AlC<sub>3</sub>Lu<sub>3</sub> (Pnma) by r2SCAN → bulk modulus 133 GPa